{"compound": "cubic BAs", "space_group": "F-43m", "system": "Si on As's site next to a vacancy of B, in its lowest form at each charge", "method": "r²SCAN", "remark": "not checked against measurements", "(0/1-) CTL above the VBM [eV]": 0.40, "d(E_T − E_V)/dp, 0/-1 level [meV/GPa]": -9, "shift per unit pressure of the (0/-1) trap depth measured from the conduction band edge, E_C − E_T [meV/GPa]": 2}
{"compound": "HfHNF adsorbed on Hf/N-terminated HfN(100)", "method": "optB88-vdW//rev-vdW-DF2", "remark": "the same calculation in rev-vdW-DF2 missed its lab check", "formation energy ΔE_f with respect to solid hafnium and gaseous HF, NH3 and H2 [eV]": -3.78}
{"compound": "hydroxylated m-ZrO2(-111) slab with 4.5 bridge-bonded OH per nm² of surface", "system": "intact adsorbed Ti(NMe2)4, adsorbed at an areal density of 0.75/nm²", "method": "r²SCAN on r²SCAN+rVV10 geometries", "remark": "a bond of the surface opens", "vacuum level (VL) shift due to the adsorbate, referenced to the adsorbate-free surface [eV]": -0.44}
{"compound": "the reaction N2O* → NO* + N* on Mo(110) precovered with 2.3 (Cp) per nm²", "system": "1.75 nm² cell", "method": "r²SCAN+rVV10//rev-vdW-DF2", "remark": "the same calculation in rev-vdW-DF2 missed its lab check on clean surfaces' barriers", "reverse activation barrier from the separately adsorbed products [eV]": 2.66, "transition-state energy relative to the gas-phase reactant [eV]": -3.01}